Simulation summary

PBEsol ΔSCF on r2SCAN+rVV10 geometries gives a surface Hf atom (bonded to 6 O, and to N of the adsorbate; 0.9 Å below the adsorbate-free surface's top heavy atom; one of 3 alike) beside the adsorbed product of the step Zr(NMe2)4 → Zr(NMe2)3* + NMe2* on bare monoclinic HfO2(-111) (coverage 0.76 per nm²) (remark: its lab check passed, but had no case like this; its calibration, in a metal, may not carry over; the product may have lower forms; less sure for a transition metal in a compound) a Hf 4f7/2 core-level binding energy (CLBE, from the surface's pre-adsorption vacuum level, aligned to one measured peak) of 21.20 eV.
r2SCAN ΔSCF on r2SCAN+rVV10 geometries predicts that a Hf atom (in Cl3H5HfN3Ti; bonded to 3 N, and to 3 N of the surface) of the adsorbed product of the step Hf-N-H* + TiCl4 → Hf-N-TiCl3* + HCl (earlier: HfCl4 binds at N-H and loses Cl as HCl, then NH3 replaces the grafted group's Cl with NH2, releasing HCl (three times)) on β-Si₃N₄(0001) termination carrying 6.0 NH₂ + 6.0 NH per nm² (surface concentration Γ = 0.67 nm⁻²) (remark: its lab check passed, but had no case like this; its calibration, in a metal, may not carry over; the product may have lower forms; less sure for a transition metal in a compound) has a Hf 4f7/2 core-level binding energy (CLBE, from the surface's pre-adsorption vacuum level, aligned to one measured peak) of 19.57 eV.
r2SCAN ΔSCF on r2SCAN+rVV10 geometries gives a Hf atom (in C12H28HfO4; bonded to 4 O, and to O of the surface) of reacted Hf(OiPr)4 (split into C9H21HfO3 (on O) and C3H7O (on Si)) on amorphous SiO₂ with 4.1 Si-CH₃ groups/nm² (surface concentration Γ = 0.34 nm⁻²) (remark: its lab check passed, but had no case like this; one small patch, and a learned potential made the glass; its calibration, in a metal, may not carry over; other products may be lower; less sure for a transition metal in a compound) a Hf 4f7/2 core-level binding energy (CLBE, from the surface's pre-adsorption vacuum level, aligned to one measured peak) of 21.23 eV.
PBEsol ΔSCF on r2SCAN+rVV10 geometries predicts that a Hf atom (bonded to 4 Cl, and to 2 Ta of the surface) of intact adsorbed HfCl4 on clean Ta(110) (surface concentration Γ = 0.81 nm⁻²) (remark: its lab check passed, but had no case like this; partly dissociated, with a bond stretched by over 18%; its calibration, in a metal, may not carry over; less sure for a transition metal in a compound) has a Hf 4f7/2 BE (vs. EF, one-point calibration to experiment) of 15.02 eV.
r2SCAN ΔSCF on r2SCAN+rVV10 geometries predicts that a Hf atom (bonded to 4 Cl, and to O of the surface) of intact adsorbed HfCl4 on Si0.5Ge0.5(100), with OH on each dimer's Si and H on its Ge, on alternate sides of the row (coverage 0.82 per nm²) (remark: its lab check passed, but had no case like this; one random arrangement of the alloy; its calibration, in a metal, may not carry over; less sure, as electrons probably drifted into a level that the hole pulls down; less sure for a transition metal in a compound) has a Hf 4f7/2 core-level binding energy (CLBE, from the surface's pre-adsorption vacuum level, aligned to one measured peak) of 22.28 eV.
PBEsol ΔSCF on r2SCAN+rVV10 geometries gives a Hf atom (bonded to 4 Cl, and to 5 Cu of the surface) of intact adsorbed HfCl4 on clean Cu(100) (surface concentration Γ = 0.99 nm⁻²) (remark: its lab check passed, but had no case like this; its calibration, in a metal, may not carry over; less sure for a transition metal in a compound) a Hf 4f7/2 BE (vs. EF, one-point calibration to experiment) of 15.73 eV.
r2SCAN ΔSCF on r2SCAN+rVV10 geometries gives a Hf atom (in C4H12HfN2; bonded to 2 N, and to 3 O of the surface) of the adsorbed product of the step Hf(NMe2)3* → Hf(NMe2)2* + NMe2* (earlier: Hf(NMe2)4 dissociates at its bond to NMe2) on clean monoclinic ZrO₂(1̄11) surface (surface concentration Γ = 0.75 nm⁻²) (remark: its lab check passed, but had no case like this; its calibration, in a metal, may not carry over; the product may have lower forms; less sure for a transition metal in a compound) a Hf 4f7/2 core-level binding energy (CLBE, from the surface's pre-adsorption vacuum level, aligned to one measured peak) of 21.75 eV.
PBEsol ΔSCF on r2SCAN+rVV10 geometries gives a Hf atom (bonded to 4 O, and to 3 N of the surface) of intact adsorbed Hf(OMe)4 on TiN(111), with a full layer of NH in the places of the next N (coverage 1.08 per nm²) (remark: its lab check passed, but had no case like this; an idealized termination; its calibration, in a metal, may not carry over; less sure for a transition metal in a compound) a Hf 4f7/2 BE (vs. EF, one-point calibration to experiment) of 15.54 eV.